Crystal & Space group & Functional & Result \\
\hline
GaTlF6 & #148 & r2SCAN meta-GGA & calculated direct gap Eg^dir 3.72 eV \\
SnGaCuSe4 & #82 & HSE06 hybrid DFT & calculated direct gap Eg^dir 1.41 eV \\
Sn2TeO7 & #18 & HSE06 hybrid DFT & calculated direct gap Eg^dir 2.64 eV \\
Bi2Ca4Te & #122 & HSE06 hybrid DFT & calculated direct gap Eg^dir 1.74 eV \\
Zn5Cs2O6 & #115 & HSE06 hybrid DFT & calculated direct gap Eg^dir 2.84 eV \\
InZnIO6 & #150 & HSE06+D3 & calculated direct gap Eg^dir 3.21 eV; ρ 6.49 g cm⁻³; energy above the lowest-energy combination of other phases -76 meV/atom \\
phenacite-type germanium nitride & - & HSE06 hybrid DFT & calculated direct gap Eg^dir 3.76 eV \\
K2Be3S4 & Ibam & HSE06 hybrid DFT & calculated direct gap Eg^dir 4.51 eV \\